DFT results

## SY2 (P4/nmm, No. 129)
MACE-MPA-0 (machine-learned potential) results
formation energy: -1.31 eV/atom

## La2AgCd3 (P-6m2)
PBEsol+SOC results
remark: doubtful: it includes the strain energy of another functional's geometry
formation energy: -0.35 eV/atom

## HfS3Ti2 (P-62c, No. 190)
HSE06 results
formation energy: -1.64 eV/atom

## Al2AsGa2N2Sb (Pmm2, No. 25)
PBEsol results
formation energy: -0.29 eV/atom

## Ba2Bi2O2STe2 (C2/m, No. 12)
TPSS results
remark: doubtful: it includes the strain energy of another functional's geometry
formation energy: -1.52 eV/atom

## CdPb3Sn2Te6 (Amm2, No. 38)
WC results
formation energy: -0.33 eV/atom

## ordered Mg0.2Cd0.8S0.2Se0.8 (Imm2, No. 44)
PET-OMAD-S (machine-learned potential) results
formation energy: -0.72 eV/atom

## Sc3NiGa3Ge2 (P-62m)
PBEsol results
formation energy: -0.74 eV/atom

## Al4CuTi (P4/mmm, No. 123)
HSE06 results
remark: doubtful: it includes the strain energy of another functional's geometry
formation energy: 0.02 eV/atom

## YAl3C3 (P63/mmc)
r2SCAN results
formation energy: -0.50 eV/atom

## ordered Na0.5Li0.5SnI3 (R3, No. 146)
HSE06 results
formation energy: -0.93 eV/atom

## AsOYZn (P4/nmm, No. 129)
LAK results
remark: doubtful: it includes the strain energy of another functional's geometry
formation energy: -2.01 eV/atom